Hf₃Zr₂ScCoBi₂ in Ama2, No. 40 by DFT-PBEsol → volume 21.0 Å³/atom
KNa3Cu4S4 in C2/m by DFT-HSE06 → volume 19.3 Å³/atom
Zr₂IrCo in Cmcm, No. 63 by BEEF-vdW → volume 17.7 Å³/atom
KCaBiI6 in P312 by DFT-PBEsol → volume 45.0 Å³/atom